Calculated properties

According to r²SCAN, Ta3RuN4 in #164 has a calculated band gap of 0.00 eV.

According to HSE06+BSE, Sr6ZrO8 in #225 has a binding energy of the lowest direct exciton of 0.769 eV, an energy of the lowest bright exciton of 4.589 eV and a refractive index at 589 nm with excitons of 1.924.

According to LDA, B1 ZrN ((110)-plane biaxial strain: +0.8%) has a density of states within about 0.2 eV of the Fermi level of 0.321 states/eV per atom, a mean Fermi velocity of 10.37 10⁵ m/s, an energy relative to the unstrained cell of 2.181 meV/atom and a mean in-plane stress, positive in tension of 4.061 GPa.

At the r²SCAN level, Cs3KPb4O6 in R3 shows an energy of formation of -1.39 eV per atom.

According to GGA-PBEsol, Ag2CdGeTe2Se2 in #5 ((100)-plane biaxial strain: -0.75%) has a lowest optical phonon at the zone centre (negative if imaginary) of 27.12 cm⁻¹.

According to AM05+U, SrCdCu4O6 in Pmm2 (+1.2% biaxial strain in the (001) plane) has a density of states within about 0.4 eV of the Fermi level of 0.295 states/eV per atom.

At the PBEsol+DMFT level, Zn3Pt6CoNi2 in #12 (keeping the Mg3Pt6CoNi2 lattice) shows a calculated band gap of 0.00 eV.

According to HSE, Rb2AsF5 in #107 (keeping the Cs2AsF5 lattice) (remark: without LO-TO splitting) has a top optical phonon of 620 cm⁻¹.

According to r²SCAN, LaYO2Te in #107 has a volume of 20.8 Å³ per atom.

According to MACE-MPA-0 (machine-learned potential), PbCdSn2Se4 in #47 has a bulk modulus of 47 GPa.

At the vdW-DF3-opt2 level, V4Pd in Fmmm shows a density of states within about 0.2 eV of the Fermi level of 1.224 states/eV per atom.

According to r²SCAN+rVV10, IrPt3 in #221 (keeping the IrRh3 lattice) has a calculated band gap of 0.00 eV.